Relaxed structures from a DFT study of the aqueous cleavage of the Si-As bond of SiH2(OH)-AsH2 (a cluster model of arsenic-doped silicon) by F⁻ with NH4⁺; 3 further explicit waters, its parts already together

They can include metastable forms and fragments. Learned potentials proposed many of the starting structures.

The reactants' complex (1 As, 1 F, 15 H, 1 N, 4 O and 1 Si atoms, singlet), relaxed in B3LYP-D4 in a continuum of water:
23
pbc="F F F"
O 1.259 -0.484 1.288
Si 0.265 -1.392 2.246
As -1.96 -1.465 1.398
F 0.731 1.916 0.747
N -1.532 1.571 -0.571
O 2.025 1.962 -1.532
O 1.663 -0.803 -1.463
O -0.992 -0.745 -2.107
H 1.035 0.492 1.117
H 0.891 -2.735 2.32
H 0.184 -0.822 3.619
H -2.375 -2.464 2.476
H -1.639 -2.561 0.385
H -1.762 2.385 -1.149
H -2.309 1.384 0.072
H -1.386 0.731 -1.179
H -0.647 1.755 -0.015
H 1.586 2.021 -0.641
H 2.934 2.266 -1.391
H 1.573 -0.856 -0.486
H 1.885 0.147 -1.607
H -0.023 -0.83 -1.909
H -1.406 -1.475 -1.619

The products' complex (1 As, 1 F, 15 H, 1 N, 4 O and 1 Si atoms, singlet), relaxed in B3LYP-D4 in a continuum of water:
23
pbc="F F F"
O 1.053 0.417 0.522
Si 1.489 1.915 0.818
As -2.796 1.527 -0.256
F 1.332 2.851 -0.527
N -0.077 -0.608 -1.686
O 2.395 -1.882 0.391
O -0.193 -2.955 0.061
O -0.999 -0.827 1.719
H -0.236 -0.316 1.328
H 0.636 2.603 1.821
H 2.924 2.065 1.175
H -3.832 2.634 -0.411
H -1.627 2.448 -0.58
H 0.383 -0.078 -0.882
H -0.265 -1.565 -1.333
H 0.547 -0.651 -2.498
H -0.956 -0.156 -1.957
H 2.826 -2.063 1.239
H 1.977 -0.98 0.494
H -0.621 -2.327 0.687
H 0.763 -2.761 0.188
H -2.944 1.063 -1.702
H -1.782 -0.354 1.387

An intermediate (1 As, 1 F, 15 H, 1 N, 4 O and 1 Si atoms, singlet), relaxed in B3LYP-D4 in a continuum of water:
23
pbc="F F F"
O -0.881 -2.23 -0.483
Si -0.335 -0.926 -1.597
As 1.867 -0.827 -0.636
F 0.136 0.484 -2.679
N -1.148 -1.389 2.095
O 0.617 0.813 2.193
O 0.768 2.794 -1.535
O -0.711 2.753 0.772
H -0.388 -3.06 -0.564
H -0.602 -1.709 -2.835
H -1.375 -0.036 -1.016
H 2.665 -0.668 -1.923
H 2.089 -2.331 -0.549
H -0.888 -2.107 2.778
H -1.056 -1.775 1.108
H -0.516 -0.558 2.198
H -2.118 -1.106 2.267
H 1.258 0.476 1.539
H 0.13 1.525 1.705
H 1.705 2.733 -1.295
H 0.566 1.939 -1.987
H -1.586 2.42 0.52
H -0.199 2.784 -0.076

An intermediate (1 As, 1 F, 15 H, 1 N, 4 O and 1 Si atoms, singlet), relaxed in B3LYP-D4 in a continuum of water:
23
pbc="F F F"
O 0.322 0.302 -2.212
Si -0.802 -0.529 -3.042
As 1.93 -1.184 0.113
F -2.119 -0.755 -2.093
N -0.746 1.095 1.757
O 1.732 0.394 3.049
O -1.744 -1.387 0.735
O -0.227 2.537 -0.64
H 0.89 -0.218 -1.517
H -0.354 -1.887 -3.405
H -1.267 0.282 -4.179
H 3.082 -1.988 -0.495
H 1.067 -2.439 0.298
H -1.157 0.196 1.423
H 0.121 0.893 2.299
H -0.519 1.687 0.926
H -1.421 1.583 2.354
H 1.976 -0.185 2.279
H 1.629 -0.219 3.793
H -2.031 -1.2 -0.176
H -0.916 -1.883 0.621
H 0.561 3.1 -0.628
H -0.007 1.804 -1.259
